rev-vdW-DF2//r2SCAN+rVV10 run on stepped silicon (001)-(2×1) surface, rebonded SB edge structure, all other surface sites capped by H, reaction Si2H6(g) → Si2H5* + H* (dissociative adsorption) at the two atoms of the upper terrace's last dimer (bare Si and bare Si), 4.73 nm² supercell (remark: not checked against measurements; a bare dimer is flat rather than buckled in some state) finished: adsorption energy before reaction (negative if bound) = -0.37 eV, reaction energy (from the separated reactants to the product) = -2.21 eV
rev-vdW-DF2//r2SCAN+rVV10 run on α-cristobalite SiO2(101) at a surface fluorine density of 4.9 nm⁻², ligand transfer F* + AlCl2(CH3) → Cl* + AlFCl(CH3), which hands Cl to a top Si atom (originally bonded to 3 O and 1 F), 1.63 nm² supercell (remark: not checked against measurements) finished: adsorption energy before reaction (negative if bound) = -0.52 eV, reaction energy (from the separated reactants to the separated products) = 0.22 eV, reaction energy (from the separated reactants to the adsorbed products, before desorption) = 0.15 eV, desorption energy of the gaseous product = 0.08 eV